{"formula": "TiVO4", "sg": "P21/m", "xc": "PBEsol+U", "remark": "doubtful", "computed widest gap in the density of states around E_F [eV]": 1.411}
{"formula": "K2NaAg3C6N6", "sg": "P-31m", "case": "B substituting for C, 1 in 12", "xc": "HSE06", "computed widest gap in the density of states around E_F [eV]": 2.463, "computed HOMO-LUMO gap [eV]": 1.151, "total spin magnetic moment of the cell [Bohr magnetons]": 1, "max. atomic spin moment m_s [Bohr magnetons]": 0.103}
{"formula": "In2STe2", "sg": "Fdd2", "xc": "DSH", "computed widest gap in the density of states around E_F [eV]": 2.428, "computed HOMO-LUMO gap [eV]": 2.428}
{"formula": "CaTlI3", "case": "Cd_Tl in a sheet, 1 out of 6", "xc": "HSE12", "computed widest gap in the density of states around E_F [eV]": 1.750, "computed HOMO-LUMO gap [eV]": 1.563, "total spin magnetic moment of the cell [Bohr magnetons]": 1, "max. atomic spin moment m_s [Bohr magnetons]": 0.441}
{"formula": "Cs3YF6", "sg": "P-1", "case": "Se_F (site 1 of 3), 1 out of 18", "xc": "HSE06", "computed widest gap in the density of states around E_F [eV]": 3.158, "computed HOMO-LUMO gap [eV]": 1.853, "total spin magnetic moment of the cell [Bohr magnetons]": 1, "max. atomic spin moment m_s [Bohr magnetons]": 0.739}
{"formula": "HfSn2GeO8", "sg": "Cm", "case": "neutral Hf_Sn (site 1 of 2), 36-atom supercell", "xc": "HSE06", "computed widest gap in the density of states around E_F [eV]": 4.498, "computed HOMO-LUMO gap [eV]": 4.498}
{"formula": "NaBiHf2O6", "sg": "C2/m", "xc": "HSE06", "computed widest gap in the density of states around E_F [eV]": 4.391, "computed HOMO-LUMO gap [eV]": 4.391}
{"formula": "RbLiSe", "sg": "P4/nmm", "xc": "GGA-PBEsol", "computed widest gap in the density of states around E_F [eV]": 2.373, "computed HOMO-LUMO gap [eV]": 2.373}
{"formula": "ZrSn3S5Se3", "sg": "P3m1", "xc": "DD-r2SCANH", "computed widest gap in the density of states around E_F [eV]": 1.792, "computed HOMO-LUMO gap [eV]": 1.792}
{"formula": "wolframite-type ZnMoO4", "case": "Fe_Zn, 1 out of 4", "xc": "HSE06", "computed widest gap in the density of states around E_F [eV]": 1.603, "computed HOMO-LUMO gap [eV]": 1.603, "total spin magnetic moment of the cell [Bohr magnetons]": 4, "max. atomic spin moment m_s [Bohr magnetons]": 3.585, "measured": "undoped ZnMoO4 (wolframite, P2/c): band gap = 3.22 eV"}
{"formula": "InCdBr3", "sg": "Pnma", "case": "Se_Br (2-fold site), 1 out of 24", "xc": "revPBE0", "computed widest gap in the density of states around E_F [eV]": 2.070, "computed HOMO-LUMO gap [eV]": 2.070, "total spin magnetic moment of the cell [Bohr magnetons]": 1, "max. atomic spin moment m_s [Bohr magnetons]": 0.352}
{"formula": "BaLa2FeS5", "sg": "I4/mcm", "case": "Cr substituting for Fe, 1 in 4", "xc": "HSE06", "computed widest gap in the density of states around E_F [eV]": 1.530, "computed HOMO-LUMO gap [eV]": 1.530, "total spin magnetic moment of the cell [Bohr magnetons]": 16, "max. atomic spin moment m_s [Bohr magnetons]": 3.463}